Calculations on FeRu3Ga12 in Amm2 with HISS yield a calculated smallest direct gap of 1.470 eV.
Calculations on Ga2AlP2Sb in No. 119 (external pressure of 1.5 GPa) with TM (remark: doubtful: the cell isn't fully relaxed) yield a calculated smallest direct gap of 0.698 eV.
With HSE06, we obtain for Ga4NAs2Sb in No. 121 a calculated smallest direct gap of 0.985 eV.
With TM, we obtain for Sc2O2S in P-3m1 a calculated smallest direct gap of 2.918 eV.
Calculations on In2GaAl2As5 in No. 44 with evGW@r2SCAN yield a calculated smallest direct gap of 1.588 eV.
Calculations on zinc germanate in No. 121 with mBJ yield a calculated smallest direct gap of 4.399 eV. Experimentally, Zn2GeO4 (willemite, R-3) has a band gap of 4.6 eV.
With MS2, we obtain for InAl4PAs4 in No. 160 a calculated smallest direct gap of 1.557 eV.
Calculations on wurtzite magnesium selenide in No. 186 (+3.6% biaxial strain in (11-20), no Poisson relaxation) with HSE06 yield a calculated smallest direct gap of 3.282 eV. Measurements on unstrained MgSe (zinc blende, F-43m) find a band gap of 4.05 eV (300 K).
Calculations on Li2Mg2InGaO6 in No. 5 with optB86b-vdW yield a calculated smallest direct gap of 3.305 eV.
With optPBE-vdW, we obtain for orthorhombic silicon disulfide (-1.5% [100] uniaxial strain) a calculated smallest direct gap of 3.052 eV.
With HSEsol, we obtain for HgAlAsSe in R3m a calculated smallest direct gap of 0.987 eV.
With HSE06, we obtain for GaBiSbInO6 in R3 (at 2 GPa) a calculated smallest direct gap of 4.364 eV.
With PBE0, we obtain for BeCdSe2 in No. 8 (-2.25% equibiaxial strain in (010)) a calculated smallest direct gap of 3.401 eV.
Calculations on Cs2CaMgAs2 in P-4m2 with BLYP yield a calculated smallest direct gap of 1.025 eV.
With HSE06, we obtain for BeAg2GeS4 in No. 82 (sheared by +2.25% between the [110] and [001] axes) a calculated smallest direct gap of 2.695 eV.
Calculations on BaGeAs2O8 in No. 12 (-2% equibiaxial strain in (001)) with GW (G0W0 from r2SCAN) yield a calculated smallest direct gap of 6.161 eV.
Calculations on Li2HgBr4 in No. 121 (external pressure of 1.5 GPa) with PBEsol yield a calculated smallest direct gap of 2.220 eV.
With evGW0@PBEsol, we obtain for ZrSn2O6 in P-31m (on the lattice of ZrGe2O6) a calculated smallest direct gap of 7.282 eV.
Calculations on NaIrSSe in No. 160 with MS2 yield a calculated smallest direct gap of 0.674 eV.
With PBE0, we obtain for Pb3ZnSTe3 in No. 160 (in the Pb3CdSTe3 lattice) (remark: doubtful: the cells may differ in a second way, such as a distortion that only some of them made, so their differences needn't come from the stated change) a calculated smallest direct gap of 1.600 eV.
Calculations on NaIn3Sb2Te2 in No. 115 with HSE06 yield a calculated smallest direct gap of 0.798 eV.
With HSE12s, we obtain for boron sulfide in No. 36 a calculated smallest direct gap of 3.145 eV.
With HSE06, we obtain for Co4P4SeS3 in No. 146 (+1.2% equibiaxial strain in (10-10)) a calculated smallest direct gap of 2.245 eV.
With HSE06+D3(BJ), we obtain for rhombohedral antimony telluride (sheared by +2.4% between the [1-100] and [11-20] axes) (remark: doubtful: the gap is so narrow that the bands may be crossed or inverted) a calculated smallest direct gap of 0.031 eV.
With HSE06, we obtain for Mg2HgO3 in No. 131 a calculated smallest direct gap of 1.984 eV.
Calculations on Pb3ZnSe2Te2 in No. 160 with PBEsol yield a calculated smallest direct gap of 0.569 eV.
With HSE06+D3, we obtain for ordered GaTe0.5S0.5 in No. 186 (external pressure of 2 GPa) a calculated smallest direct gap of 1.369 eV.
With HSE06, we obtain for Mg2Cd5STe6 in R3m (+2.4% biaxial strain in the (0001) plane, other dimensions held) a calculated smallest direct gap of 1.248 eV, an energy relative to the unstrained cell of 10.64 meV/atom and a mean in-plane stress, positive in tension of 2.025 GPa.
Calculations on KRhS2 in No. 164 with revM06 yield a calculated smallest direct gap of 4.134 eV.
Calculations on Ba4H4At3Cl in No. 107 with DD-RSH-CAM yield a calculated smallest direct gap of 4.725 eV.
Calculations on Al7P2As3Sb2 in R3m (-1.5% biaxial strain in the (10-10) plane) with TASK yield a calculated smallest direct gap of 1.694 eV.
Calculations on Ca3SeC3 in No. 65 (+1% [010] uniaxial strain) with HSE06 yield a calculated smallest direct gap of 1.077 eV, an energy relative to the unstrained cell of 1.073 meV/atom and a uniaxial stress, positive in tension of 1.620 GPa.